{"compound": "beta′-MoO3", "method": "optB88-vdW//rev-vdW-DF2", "remark": "not checked against measurements", "formation energy [eV/atom]": -2.14, "experiment": "MoO3 (Pnma): formation enthalpy -755 kJ/mol (298 K)"}